DFT results

We ran r2SCAN+rVV10 on the reaction Si-O + NH3 → Si-NH2 + H-O of one molecule with one Si-O bond in standard-density a-SiO2 network prepared by the bond-switch technique (at one 1.61 Å bond picked as typical, with the attacked Si bonded to 4 O, and the leaving O to 2 Si at an angle of 146° to the bond, in the product) (remark: the glass is a bond-switching model; other bonds change too) and found that its distance from the attacked Si to the leaving O is 2.48 Å, its distance from the attacked Si to the molecule's N is 1.76 Å, its distance from the molecule's N to the transferred H is 3.25 Å and its distance from the leaving O to the transferred H is 0.97 Å.
When V5P3 [P6_3/mcm, No. 193] is calculated with rev-vdW-DF2, the shortest P-P distance is 2.861 Å, the shortest P-V distance is 2.355 Å and the shortest V-V distance is 2.393 Å.
When CsCl-type LiPb is calculated with r2SCAN meta-GGA (remark: the lattice has imaginary phonons at 295 K in one or more functionals), the lattice constant a is 3.542 Å. In the lab, it shows a = 3.529 Å (β, CsCl type, high-temperature phase).
We ran r2SCAN+rVV10 on the reaction MoCl5 → MoCl4* + Cl* at a full inhibitor layer of hexanethiol (bound by HexSH → C6H13S* + ½ H2; 5.6 per nm²) on clean (100)-oriented TiN surface (1.78 nm² cell) (remark: not checked against measurements; from a constrained structure, not a true saddle; the inhibitors move aside, over an unknown barrier; the top may be a constrained point on the way into the layer) and found that its transition-state energy (relative to the separated reactants) is 2.00 eV and its shift of the transition-state energy by the inhibitor (inhibited less uninhibited surface, each at its best site) is 7.63 eV.
We ran r2SCAN meta-GGA on Gd- and F-doped o-HfO2 (Pca2₁), Gd on 3.12% of cation sites and F on 1.56% of anion sites (stress-free, one quasi-random Hf31GdO63F cell, uniform polarization reversal with oxygen crossing the cation planes, through Pbcm) (remark: the same calculation in r2SCAN+rVV10 missed its lab check; real films switch at far lower fields) and found that its intrinsic coercive field from the path's steepest slope (forward) is 18.0 MV/cm and its intrinsic coercive field from the path's steepest slope (backward) is 17.9 MV/cm.
We ran r2SCAN meta-GGA on an In atom (neighbours O at 2.08, 2.10, 2.17, 2.21 and 2.22 Å; nearest metal Zn at 2.92 Å; 1.98 Å from the defect) at an O vacancy (charge +1; the missing O was bonded to 3 In; nearest metals In at 2.0 Å, In at 2.0 Å, In at 2.3 Å, Zn at 3.4 Å and Zn at 3.5 Å) in amorphous indium zinc oxide with an atomic In:Zn ratio of 5:1 (remark: not checked against measurements; a learned potential made the glass; it may ionize in a larger cell; this method's Ga and In couplings were 30 to 70% too small in two measured radicals; the isotropic part lacks core polarization; this form is never the stable one in HSE06) and found that its isotropic ¹¹⁵In hyperfine coupling is 253 MHz, its principal ¹¹⁵In hyperfine value (smallest in size) is 243 MHz, its principal ¹¹⁵In hyperfine value (middle in size) is 243 MHz and its principal ¹¹⁵In hyperfine value (largest in size) is 273 MHz.
We ran r2SCAN+rVV10 on a Pca2_1 Hf0.5Zr0.5O2 (010) slab in vacuum (6 cation layers) (polar axis c, Hf and Zr in alternate planes, with 1 × (O replaced by NH) on each face per 27 Å² cell) (remark: not checked against measurements; sensitive to the arrangement of H) and found that its magnitude of the difference between its faces' vacuum levels is 0.04 eV and its change in ionisation energy from the bare film (from the bulk band edge, mean of both faces) is -0.84 eV.
We ran r2SCAN meta-GGA on HfO2:In (6.25 cat%) in the monoclinic P21/c phase with compensating V_O on 1.56% of sites (clamped to the polar phase's (111) plane at +2% biaxial strain, in its own lowest orientation, one quasi-random Hf30In2O63 cell) (remark: not checked against measurements) and found that its mean static permittivity (at fixed strain) is 18.4, its static permittivity normal to the film (at fixed strain, with its long axis at about 55° to the film's normal, its twofold axis at about 55° to the film's normal and the normal within its obtuse angle) is 19.0, its mean optical permittivity is 4.64, its lowest principal static permittivity (at fixed strain) is 15.3, its middle principal static permittivity (at fixed strain) is 19.3 and its highest principal static permittivity (at fixed strain) is 20.4.
We ran DD-RSH-CAM on the point defect Ru_Hf in t-HfO2 (remark: this charge state isn't settled) and found that its distance from the Ru atom to its nearest neighbour, O (charge -2) is 2.09 Å, its displacement of the Ru atom from the lattice site (charge -2) is 0.19 Å, its distance from the Ru atom to its nearest neighbour, O (charge -4) is 2.05 Å and its displacement of the Ru atom from the lattice site (charge -4) is 1.29 Å.
When Bi on Si's site at the 30° Shockley partial in Si [Fd-3m] (Burgers vector 1/6⟨112⟩, line along ⟨110⟩, glide plane (111), core structure: glide set, with its core atoms paired along the line, one defect per 15.4 Å of line) is calculated with r2SCAN meta-GGA, the distance from Bi to its nearest atom (at the core, charge +1) is 2.61 Å, the Löwdin charge of Bi (at the core, charge +1) is 0.29 e, the distance of its best site from the core's centre (charge +1) is 3.3 Å and the excess Voronoi volume of its best site in the clean core (charge +1) is 5.3 %.
We ran TASK on half-Heusler NiZnSb (remark: not checked against measurements) and found that its Fermi surface area summed over both spins is 30.9 Å⁻², its mean Fermi velocity is 9.59 ×10⁵ m/s and its density of states at the Fermi level is 0.346 states/(eV atom).
When gaseous PEt⁻ (doublet, anion of: ethylphosphorus) is calculated with ωB97X-D3(BJ), the zero-point energy is 1.743 eV, the lowest harmonic wavenumber is 238 cm-1 and the highest harmonic wavenumber is 3111 cm-1.
We ran r2SCAN meta-GGA on cleavage through a sheet of interstitial F in the (111) plane of Cu [Fm-3m] (4.52 F per nm² or 1 per 4 primitive cells of the plane, neutral cell, cut between atomic planes 2.06 Å apart) (remark: not checked against measurements) and found that its change in the rigid work of separation per F atom (from the pure crystal's) is -2.65 eV, its peak traction (in rigid separation) is 8.38 GPa and its relative change in the peak traction (from the pure crystal's) is -62.3 %.
When an O atom (bonded to 2 Ga and 2 Zn; 3.41 Å from the defect) at interstitial H (charge +1; as a hydroxyl; nearest metals Ga at 2.5 Å, Zn at 2.5 Å, Ga at 2.7 Å, Ga at 3.4 Å and In at 3.4 Å) in a-InGaZnO4 (cooling rate 270 K/ps) is calculated with r2SCAN meta-GGA (remark: such values missed their lab check; a learned potential made the glass), the quadrupole coupling C_Q of ¹⁷O is -1.88 MHz and the field-gradient asymmetry η is 0.37.
When gaseous GaH2(SiMe3) (name: dihydrido(trimethylsilyl)gallium) is calculated with binary-encounter-Bethe (BEB) theory on Hartree-Fock orbitals with an ωB97M-V threshold (remark: not checked against measurements), the electron-impact ionization rate coefficient (Maxwellian electrons, kT = 2 eV) is 4.8e-16 m³/s, the electron-impact ionization rate coefficient (Maxwellian electrons, kT = 3 eV) is 3.6e-15 m³/s, the electron-impact ionization rate coefficient (Maxwellian electrons, kT = 5 eV) is 2.3e-14 m³/s and the electron-impact ionization rate coefficient (Maxwellian electrons, kT = 10 eV) is 1.2e-13 m³/s.
We ran r2SCAN meta-GGA on a Ga atom (neighbours O at 1.87, 1.89 and 1.89 Å; nearest metal Zn at 3.07 Å; 1.91 Å from the defect) with the most spin in its sphere at an O vacancy holding one H (charge 0; as H on metal; the missing O was bonded to 2 Ga and 1 Zn; nearest metals Ga at 1.9 Å, Ga at 1.9 Å, Zn at 2.0 Å, Ga at 3.6 Å and Ga at 3.6 Å) in amorphous gallium zinc oxide with an atomic Ga:Zn ratio of 1:1 (remark: a learned potential made the glass; it may ionize in a larger cell; this form is never the stable one in HSE06) and found that its net s spin on the atom (in its PAW sphere) is 0.173 electrons, its net p spin on the atom (in its PAW sphere) is 0.107 electrons and its net d spin on the atom (in its PAW sphere) is 0.002 electrons.
When the step along [1-11] on the (110) surface of MoSi2 (C11b structure, unreconstructed, one layer high, from the vicinal (3 2 -1) surface with terraces 9.8 Å wide, lowest-energy edge termination in PBEsol at midway chemical potentials, whose least coordinated atom is Si with 5 neighbours, stoichiometric) is calculated with r2SCAN+rVV10 on rescaled PBEsol geometries (remark: such dipoles came out smaller than the few measured ones), the step dipole moment per period (positive if it lowers the work function) is -0.223 D.
We ran optB88-vdW//rev-vdW-DF2 on the reaction Pt(cyclo[CH2CH2CHCHCH2CHCHCH])(CH3)2* → Pt(CH3)2* + cyclo[CH2CH2CHCHCH2CHCHCH]* on Si-terminated PtSi(011) (axes b < a < c) (remark: the same calculation in rev-vdW-DF2 missed its lab check; the saddle is mainly another motion than the bond's breaking) and found that its activation barrier from the adsorbed reactant is 0.96 eV.
We ran B3LYP-D4/C-PCM on the second transition state in the aqueous cleavage of the Si-N bond of Si(OH)2-NH in the ring Si(OH)2NH(SiH2NH) (a cluster model of silicon nitride) by acid hydrolysis with H3O⁺ (3 further explicit waters, etchant at 1 mol/L, associative path; at this point: Si-N breaks and H transfer) and found that its Si-N distance (bond to the leaving group) is 2.349 Å and its magnitude of the imaginary frequency is 117 cm-1.
We ran RPBE on rescaled r2SCAN geometries on a free-standing 0.64 nm thick (001) film of RhSi [Pnma, No. 62] (8 atomic layers, both faces Si-terminated and cut 0.93 Å above the next Rh layer) (remark: not checked against measurements) and found that its excess energy over the bulk crystal (0 K) is 0.504 eV/atom and its excess energy per nominal surface area (0 K) is 1.85 J/m².
When the reaction cyclo[CCCH2CH2CH(O)CH]* → CCH2CH2CH(O)CHC* on Ru(0001) is calculated with optB88-vdW//rev-vdW-DF2 (remark: not checked against measurements), the reaction energy (each species adsorbed separately) is -0.94 eV.
We ran r2SCAN meta-GGA on an In atom (neighbours O at 2.09, 2.13, 2.15, 2.20 and 2.22 Å; nearest metal Zn at 2.95 Å; 4.9 Å from the defect) at an O vacancy (charge +1; the missing O was bonded to 2 In and 2 Zn; nearest metals In at 2.0 Å, Zn at 2.1 Å, In at 2.2 Å, Zn at 2.9 Å and Zn at 3.5 Å) in amorphous indium zinc oxide with an atomic In:Zn ratio of 1:2 (remark: not checked against measurements; a learned potential made the glass; it may ionize in a larger cell; this method's Ga and In couplings were 30 to 70% too small in two measured radicals; the isotropic part lacks core polarization; this form is never the stable one in HSE06) and found that its isotropic ¹¹⁵In hyperfine coupling is 111 MHz, its principal ¹¹⁵In hyperfine value (smallest in size) is 109 MHz, its principal ¹¹⁵In hyperfine value (middle in size) is 110 MHz and its principal ¹¹⁵In hyperfine value (largest in size) is 113 MHz.
We ran PBEsol on r2SCAN geometries on Y dissolved interstitially in low-k organosilicate glass (SiCOH) with two CH3 groups for every three Si (mean over cells' lowest sites) (remark: not checked against measurements; the glass is a bond-switching model) and found that its transition level above valence band (+2/+1) is 1.14 eV and its transition level above valence band (+1/0) is 4.58 eV.
When the Cu adatom on Al/Cu-terminated θ-CuAl2(101) (top atoms shifted to the lowest form found in the cut's own cell) is calculated with RPBE + transition-state theory with r2SCAN vibrations (remark: the same calculation in r2SCAN missed its lab check on pure metals' adatoms; its lowest form is Cu on Al's site plus Al adatom; a lower path may exist; this form of the face wouldn't be stable in equilibrium; the path runs obliquely to this direction), the log10 of the defect's own diffusion coefficient in cm²/s at 300 °C (across [-1-11]) is -9.2, the log10 of the surface mass-transport diffusivity δD in cm³/s at 100 °C (across [-1-11], stoichiometric crystal) is -23.7, the log10 of the surface mass-transport diffusivity δD in cm³/s at 300 °C (across [-1-11], stoichiometric crystal) is -18.8 and the log10 of the surface mass-transport diffusivity δD in cm³/s at 400 °C (across [-1-11], stoichiometric crystal) is -17.5.
When the point defect Si_Ga in zinc-blende GaAs (charge +1) is calculated with r2SCAN meta-GGA, the displacement of Si from the lattice site is 0.00 Å.
When the reaction O(surface) + Br2(g) → 2 Br(surface) + 1/2 O2(g) on initially clean bixbyite In2O3(111) with 6.8 O atoms per nm² each replaced by 2 Br (1.78 nm² cell) is calculated with rev-vdW-DF2//r2SCAN+rVV10 (remark: not checked against measurements; a rebuilt layer, which a real surface needn't reach), the mean reaction energy (from zero up to this coverage) is -0.15 eV.
When a free pair of neutral rhodium and lutetium atoms (lowest electronic state found) is calculated with scalar-relativistic r2SCAN, the energy of the next electron configuration found above the lowest (0.9 Å apart) is 0.14 eV, the energy of the next electron configuration found above the lowest (1 Å apart) is 0.27 eV, the energy of the next electron configuration found above the lowest (1.1 Å apart) is 0.40 eV, the energy of the next electron configuration found above the lowest (1.2 Å apart) is 0.49 eV, the energy of the next electron configuration found above the lowest (1.3 Å apart) is 0.52 eV and the energy of the next electron configuration found above the lowest (1.4 Å apart) is 0.60 eV.
When the etch step F2(g) → F (on a further Ge) + F (on the site's own Ge), with none of the surface's bonds parted (the first reaction of F2 near the Ge-Ge back bond of (*Ge)2GeF2; once the site has reacted with 1 HF) on (2×1) Ge(100) with one hydrogen atom chemisorbed on each atom of the surface dimers (1.28 nm² cell) is calculated with r2SCAN+rVV10, the zero-point correction to the reaction energy (from the separated reactants to the product) is 0.02 eV.
When the gas-phase dissociative electron attachment e⁻ + Ti(NMe2)2(OH)2 → Ti(NMe2)2(OH)⁻ + OH is calculated with ωB97M-V//ωB97X-D3(BJ) (remark: not checked against measurements; a ground state's spin is unsure; spin-contaminated), the thermochemical threshold energy at 0 K is 4.66 eV.
When the aqueous conversion of [Y(NH2OH)(H2O)7]³⁺ (square antiprismatic, singlet, ligand bound by 1 O on N, protonated at amine N) to [Y(NH2OH)(H2O)6]³⁺ (capped octahedral, singlet, ligand bound by 1 O on N, protonated at amine N) (balanced by liquid water; ligand, in any protonation state: hydroxylamine) is calculated with ωB97M-V/SMD//B3LYP-D4 with no outer waters (remark: not checked against measurements), the standard Gibbs energy change at 25 °C is 7.1 kJ/mol.
When the gas-phase reaction Te(OiPr)2 → Te(OH)(OiPr) + propene is calculated with CCSD(T)//PBE0-D3(BJ) (remark: not checked against measurements), the activation enthalpy at 298 K (one step) is 236.7 kJ/mol.
When perovskite CdSnO3 (stress-free, space group Pnma, pseudocubic axes a ≤ b ≤ c) is calculated with PBEsol on r2SCAN+rVV10 geometries (remark: this method missed its lab check), the optical permittivity along a is 5.24, the optical permittivity along b is 5.24 and the optical permittivity along c is 5.21.